DFT results

1. β-Ga₂O₃ (C2/m, monoclinic), nearest-neighbor Be(Ga)–In(Ga) pair, charge +1, spin 1, on the Ga site with 4 O at a mean 1.84 Å and the Ga site with 6 O at a mean 2.00 Å, about C1 symmetry, nucleus: O with 1 Be at 1.76 Å, 1 Ga at 2.16 Å and 1 In at 2.26 Å, with the most spin: DD-PBE0 on HSE06 geometries isotropic ¹⁷O HFCC -28.9 MHz, anisotropic ¹⁷O hyperfine coupling constant b (A∥ = a + 2b) -65.5 MHz, ¹⁷O quadrupolar coupling constant CQ -14.2 MHz, spin density integrated over the atom's Voronoi cell 0.923 electrons
2. m-ZrO₂, nearest-neighbor Nb(Zr)–Oᵢ pair, charge -2, spin 1/2, about C1 symmetry, nucleus: O with 1 Nb at 2.09 Å, 2 Zr at 2.09 to 2.17 Å and 2 O at 2.32 to 2.37 Å, part of the defect, 2.09 Å from the atom with the most spin: r²SCAN on HSE06 geometries (remark: in a test radical the isotropic part was over 25% off the all-electron value) isotropic ¹⁷O HFCC -3.69 MHz, anisotropic ¹⁷O hyperfine coupling constant b (A∥ = a + 2b) -4.64 MHz